Task: estimate the PBE result for LaRh2Ga3 (P6/mmm).
Answer: net magnetization 0.00 μ_B/atom